DFT results

Co3Ag in P-6m2, No. 187 | DFT (PBEsol) | theoretical electronic band gap: 0.00 eV